Task: estimate the HSE06@PBE result for a (11-20)-oriented surface of trigonal ordered Mg0.25Zn0.75O in P3m1 (thickness t = 4.8 Å).
Answer: VBM depth below vacuum 7.22 eV

Task: estimate the HSE result for a phosphorus dopant on a sulfur site in a sheet of MoSTe (14.3% P-doped) (remark: doubtful).
Answer: VBM depth below vacuum 4.73 eV

Task: estimate the GGA-PBE result for a slab cut parallel to the (11-20) plane of AlBAs2 (around 9 Å thick, {110} surface in the parent cubic setting).
Answer: VBM depth below vacuum 4.92 eV

Task: estimate the HSE06@PBE result for a (010)-oriented surface of orthorhombic ordered Sn0.25Si0.75 in Fmm2 (H-terminated 9.7 Å slab).
Answer: VBM depth below vacuum 4.82 eV

Task: estimate the GGA-PBE result for the (11-20) surface of Ga2Al2P3As in R3m (5.9 Å film).
Answer: VBM depth below vacuum 5.47 eV

Q: What does PBE0 give for a (010)-oriented surface of orthorhombic In3Ga2P3As2 in Imm2 (thickness t = 8.1 Å)?
A: The VBM depth below vacuum is 5.75 eV.

Task: estimate the DFT-LDA result for a freestanding sheet of monoclinic TeSeO6 in C2 (number of layers: 2).
Answer: VBM depth below vacuum 9.25 eV

Q: What does HSE give for a sheet of PtS2 in P-3m1 (4 layers)?
A: The VBM depth below vacuum is 5.75 eV.